PBEsol predicts that CoCuAl3 (P3m1) has a minimum optical phonon frequency ω_min at the Γ point (imaginary modes negative) of 179.8 1/cm.
PBE predicts that the B2 CoFe (110) surface (film thickness 12.1 Å) has a γ_surf of 2.30 J m⁻².
PBE predicts that a thin film exposing the (110) face of indium metal (around 10 angstroms thick, outermost indium swapped out for lithium) has a WF of 3.27 eV.
LDA (VWN) gives the elemental iron (001) surface (Fm-3m) (film thickness 20.5 Å) (remark: doubtful) a mean density of states in a window of roughly ±0.2 eV centred on EF of 1.839 states/eV per atom.
SCAN gives Zr3Sn3N8 (R-3m) a mh* (harmonic average over directions) of 0.449 m₀.
PBE predicts that Co on the Pd site (Co(Pd)) in palladium diselenide (Pa-3) (25% Co-doped) has a mean density of states in a window of roughly ±0.4 eV centred on EF of 0.620 states/eV per atom.
HSE06@PBE gives the (11-20) surface of BiSb (R3m) (4.5 Å film) (remark: doubtful: the step to a band edge, which was taken from another method's bands, may not hold here) an ionization potential (IP) of 4.36 eV.
LDA predicts that CsTlBr3 (Pm-3m) has a ΔEf of -1.43 eV per atom.